First-principles data

We ran r2SCAN meta-GGA on Mg3Ni2Ga in Fd-3m and found that its mean on site force constant (Mg) is 79 N/m, its mean on site force constant (Ni) is 103 N/m and its mean on site force constant (Ga) is 132 N/m.